First-principles data

Crystal; Space group; System; Functional; Result; experimental value
Li2CuTiO4; I-4m2; -; DFT-r2SCAN; "crystal density 4.40 g/cc; formation energy ΔEcp relative to the most competing phases 81 meV per atom; cohesive energy 5.15 eV per atom"; -
vacancy-ordered double perovskite caesium hafnium chloride; -; -; r2SCAN+rVV10; "crystal density 4.00 g/cc; formation energy ΔEcp relative to the most competing phases -76 meV per atom; cohesive energy 4.20 eV per atom"; density = 3.9 g/cm³ (single crystal)
CuHgSeBr; Pmma; -; r2SCAN+rVV10; "crystal density 6.92 g/cc; formation energy ΔEcp relative to the most competing phases 23 meV per atom; cohesive energy 2.60 eV per atom"; CuHgSeBr (orthorhombic): density = 6.9 g/cm³ (X-ray density from lattice parameters, X-ray diffraction)
tripotassium arsenide; P63/mmc; -; DFT-r2SCAN; "crystal density 2.15 g/cc; formation energy ΔEcp relative to the most competing phases -96 meV per atom; cohesive energy 1.82 eV per atom"; density = 2.14 g/cm³
FrRbV2F6; Fm-3m; -; r2SCAN+U; "crystal density 5.60 g/cc; formation energy ΔEcp relative to the most competing phases 14 meV per atom"; -
NbNiSn; P63/mmc; ISPIN = 1; DFT-r2SCAN; "crystal density 9.11 g/cc; cohesive energy 4.94 eV per atom; DOS at EF 0.44 per eV per atom"; -
RhSBr; Pmmn; -; optB86b-vdW; "crystal density 5.43 g/cc; formation energy ΔEcp relative to the most competing phases 29 meV per atom"; -
SrRh6Bi4; P-6m2; -; DFT-r2SCAN; "crystal density 11.65 g/cc; formation energy ΔEcp relative to the most competing phases 61 meV per atom; cohesive energy 4.19 eV per atom; DOS at EF 0.51 per eV per atom"; -
TmScPt2; Fm-3m; -; DFT-PBE; "crystal density 13.00 g/cc; formation energy ΔEcp relative to the most competing phases 44 meV per atom; DOS at EF 0.56 per eV per atom"; -
He2FeZrF6; I4/mmm; -; r2SCAN+U; "crystal density 3.28 g/cc; formation energy ΔEcp relative to the most competing phases 19 meV per atom"; -
Sc2MnSi2; C2/m; -; DFT-r2SCAN; "crystal density 3.89 g/cc; formation energy ΔEcp relative to the most competing phases 1 meV per atom; cohesive energy 4.88 eV per atom; DOS at EF 0.31 per eV per atom"; -
ZrSiB; Cmcm; -; DFT-r2SCAN; "crystal density 5.07 g/cc; formation energy ΔEcp relative to the most competing phases 245 meV per atom; cohesive energy 6.13 eV per atom; DOS at EF 0.32 per eV per atom"; -
Mn(BF4)F2; P21; -; r2SCAN+U+rVV10; "crystal density 3.36 g/cc; formation energy ΔEcp relative to the most competing phases 46 meV per atom"; -
Ag3NbO4; P2/c; -; DFT-r2SCAN; "crystal density 7.19 g/cc; formation energy ΔEcp relative to the most competing phases 58 meV per atom; cohesive energy 4.61 eV per atom"; -
RuSiS; P21/c; -; DFT-r2SCAN; "crystal density 5.90 g/cc; cohesive energy 5.15 eV per atom"; -
tin(II) oxide; P-43m; -; DFT-PBE; "crystal density 4.48 g/cc; formation energy ΔEcp relative to the most competing phases 205 meV per atom; cohesive energy 4.20 eV per atom"; "SnO (P4/nmm): cohesive energy = 837.1 kJ/mol (atomisation enthalpy at 298 K); SnO (tetragonal, P4/nmm): density = 6.45 g/cm³ (298 K)"
thorium monoarsenide; Fm-3m; -; DFT-r2SCAN; "crystal density 9.38 g/cc; formation energy ΔEcp relative to the most competing phases -232 meV per atom; cohesive energy 6.01 eV per atom; DOS at EF 0.65 per eV per atom"; -
GdIr3B2; P6/mmm; -; DFT-r2SCAN; "crystal density 15.62 g/cc; cohesive energy 7.03 eV per atom; DOS at EF 0.14 per eV per atom"; -
MnAuF6; I4/mmm; -; r2SCAN+U; crystal density 4.39 g/cc; -
Li4CuCl5; P3m1; -; DFT-r2SCAN; "crystal density 2.56 g/cc; formation energy ΔEcp relative to the most competing phases 31 meV per atom; cohesive energy 3.42 eV per atom"; -
LaRhN; P4/mmm; -; DFT-r2SCAN; "crystal density 7.88 g/cc; formation energy ΔEcp relative to the most competing phases 13 meV per atom; cohesive energy 5.72 eV per atom; DOS at EF 0.42 per eV per atom"; -
WReOs2B2; P3m1; -; DFT-r2SCAN; "crystal density 17.86 g/cc; formation energy ΔEcp relative to the most competing phases 84 meV per atom; cohesive energy 7.54 eV per atom; DOS at EF 0.31 per eV per atom"; -
CuPdF6; P-1; -; DFT-r2SCAN; "crystal density 4.95 g/cc; formation energy ΔEcp relative to the most competing phases -35 meV per atom; cohesive energy 3.27 eV per atom"; -
Tl2AgBSe4; P-1; -; r2SCAN+rVV10; "crystal density 7.09 g/cc; cohesive energy 3.38 eV per atom"; -
MnFeF6; P-421m; -; r2SCAN+U; "crystal density 3.66 g/cc; formation energy ΔEcp relative to the most competing phases 40 meV per atom"; -
Sc2RhPt; Fm-3m; -; DFT-PBE; "crystal density 9.23 g/cc; formation energy ΔEcp relative to the most competing phases 11 meV per atom; cohesive energy 5.98 eV per atom; DOS at EF 0.58 per eV per atom"; -
NaCaVO4; Cmcm; -; DFT-r2SCAN; "crystal density 3.05 g/cc; formation energy ΔEcp relative to the most competing phases 13 meV per atom; cohesive energy 5.59 eV per atom"; -
BaPtC2; P4/nmm; -; r2SCAN+rVV10; "crystal density 6.69 g/cc; formation energy ΔEcp relative to the most competing phases 115 meV per atom; cohesive energy 6.29 eV per atom"; -
KPtO2; P2/m; -; r2SCAN+rVV10; "crystal density 7.84 g/cc; formation energy ΔEcp relative to the most competing phases -5 meV per atom; cohesive energy 4.27 eV per atom"; -
In2ZrBr6; Fm-3m; -; optB86b-vdW; "crystal density 4.67 g/cc; formation energy ΔEcp relative to the most competing phases 20 meV per atom"; -
K2BaPo2; C2/m; -; DFT-r2SCAN; "crystal density 4.23 g/cc; formation energy ΔEcp relative to the most competing phases 57 meV per atom; cohesive energy 2.97 eV per atom"; -
ZnCoAl4O8; F-43m; -; r2SCAN+U; "crystal density 4.51 g/cc; formation energy ΔEcp relative to the most competing phases 0 meV per atom"; -